Simulation summary

r²SCAN+rVV10 predicts that AlMe2(OiPr) adsorbed on hydroxylated monoclinic HfO2(001), with 7.6 bridging OH per nm² (adsorbed as the whole molecule, 0.95 per square nanometre) has a shortest bond from adsorbate O to surface Hf of 2.22 angstrom, a shortest bond from adsorbate Al to surface O of 1.82 angstrom, a largest change in Al-O bond length on adsorption of 0.132 angstrom, a largest change in Al-C bond length on adsorption of 0.046 angstrom and a largest change in C-O bond length on adsorption of 0.032 angstrom.